compound	space group	system	theory	remark	result
Be3Zn4Te7	#160	-	r2SCAN0	-	computed largest spacing between adjacent energy levels near the Fermi level 3.485 eV; computed gap between the highest occupied and lowest unoccupied levels 3.485 eV
AuAsTe	#14	(100) surface plane, slab thickness = 12.3 Å	PBEsol	-	surface energy 0.4 J/m²
Ag2HgSiS4	#31	Cu_Hg defect, 1 of 4 replaced	r2SCAN	-	lattice parameter along the a axis 7.522 angstrom; unit-cell parameter b 7.037 angstrom; c-axis length 6.571 angstrom; average nearest-neighbor distance at the 4-coordinate dopant site 2.322 angstrom; change in cell volume per atom -2.850 %
YRuSi	Pnma	(010) surface, 4.3 Å film	PET-OMat-S (machine-learned potential)	-	surface energy 1.4 J/m²
InSbTe2	#11	two-dimensional crystal, 1-layer	r2SCAN+rVV10	doubtful	work function 4.0 eV
TaNb3Mo	#2	-	optPBE-vdW	-	electronic density of states near the Fermi level (within about 0.2 eV) 1.160 states/eV per atom
YFe4Sn6	#121	(001) surface plane, slab thickness = 14.1 Å	r2SCAN	-	electronic density of states near the Fermi level (within about 0.2 eV) 0.511 states/eV per atom; spin polarisation of the electronic states near the Fermi level -27.54 %; largest on-site spin moment 2.798 μ_B
VAl2B2O7	#155	Hf_V defect, 1 of 4 replaced	r2SCAN	-	ΔE_sub 1.7 eV